First-principles data

Task: estimate the vdW-DF-C09 result for PbCdSe2 [P-4m2, no. 115] (remark: doubtful).
Answer: hole mass (harmonic mean over directions) 0.727 m_e